## AgMgInSe3 (Cm)
r2SCAN with independent particles and HSE06's gap results
spread of the onset of absorption between polarisations: 0.51 eV
electronic permittivity by independent particles: 6.07
limiting solar efficiency of a film 500 nm thick: 26.5 %
absorption coefficient at 589 nm: 5.18 per μm